Calculated properties

## corundum (aluminium oxide), H interstitial defect neighboring a Mg dopant on an Al site, charge +1, spin 1/2, about C1 symmetry, nucleus: Al with 6 O at 1.83 to 1.99 Å, 1.88 Å from the atom with the most spin
PBEsol on HSE06 geometries results
remark: this charge is never the stable one; the isotropic part lacks core polarization
²⁷Al Fermi contact coupling A$_{iso}$: -18.6 MHz
axial part b of the aluminum-27 hyperfine interaction (A∥ = A$_{iso}$ + 2b): 0.62 MHz